When NbMnGa intermetallic (P63/mmc) is calculated with rMGGAC, the mean density of states in a window of roughly ±0.2 eV centred on E_F is 0.494 states/eV per atom and the maximum local spin moment is 3.419 μ_B.